First-principles data

BaCaTiSnO6 in #216 | HISS (remark: doubtful: the cell and its end members may not have kept one structure) | mixing enthalpy with respect to Fm-3m Ba2TiSnO6 and Fm-3m Ca2TiSnO6: 14.06 meV per atom